Calculated properties

| formula | case | theory | remark | F_net on the projectile [eV/Å] | distance between the projectile and the nearest W atom [Å] | projectile depth d below the host's uppermost atom (d < 0 above it) [Å] | instantaneous projectile kinetic energy [eV] |
|---|---|---|---|---|---|---|---|
| pristine W(100) | one impact of a neutral 25 eV He atom, incident along the normal, on a line that passes 1.46 Å from W at the top and 1.59 Å from W at the top, slab at 0 K, at the moment of the greatest force on the projectile | r2SCAN molecular dynamics | one trajectory, not a mean | 69.8 | 1.07 | 3.88 | 0.75 |